formula & symmetry & system & method & remark & absolute Seebeck coefficient S(T = 900 K) at doping level N = 1e+18 cm⁻³ [uV/K] & absolute Seebeck coefficient S(T = 900 K) at doping level N = 1e+19 cm⁻³ [uV/K] & absolute Seebeck coefficient S(T = 900 K) at doping level N = 1e+20 cm⁻³ [uV/K] & absolute Seebeck coefficient S(T = 900 K) at doping level N = 1e+21 cm⁻³ [uV/K] \\
\hline
bismuth indium telluride (Bi3InTe6) & #160 & hole carriers & r²SCAN + spin-orbit coupling & The undoped crystal's own electrons and holes change the coefficient by 10 μV/K or more up to 10¹⁹ per cm³ at 300 K, up to 10²⁰ at 600 K and up to 10²⁰ at 900 K, and the second set's often at heavier doping and lower temperature too. Those values, of which some even have their sign reversed, hang on the gap, and on giving electrons and holes the same relaxation time. r2SCAN usually makes a gap too narrow. HSE06 gives these bands a gap of 0.03 eV & -74 & -57 & 95 & 126 \\